Simulation summary

r²SCAN+rVV10 predicts that AgHg₂GaSe₄ [I-42m] has an EFG tensor eigenvalue V_zz for Se of -13.1 ×10²¹ V/m² and an EFG asymmetry parameter η at the Se site of 0.67.